Computed values

1. oxidation of the Ge–Ge bond in the germanium cluster model Ge(GeH3)2F–GeH3 by HO2⁻ in aqueous solution, with 3 extra water molecules treated explicitly, 1 mol L⁻¹ etchant, oxidation via a multistep mechanism: ωB97M-V/C-PCM//B3LYP-D4 (remark: this method missed its lab check; the change with temperature is unreliable; ωB97M-V's barriers for Ge and SiGe are far above those from measured etch rates) per-bond log10 TST rate (rate in s⁻¹) for 1 M etchant at T = 80 °C 0.3
2. dissociation of an isolated SeO(OH)2 molecule into Se(OH)2 and O⁻ upon capture of a free electron: CCSD(T)//ωB97X-D3(BJ) (remark: not checked against measurements) thermochemical onset at 0 K 2.74 eV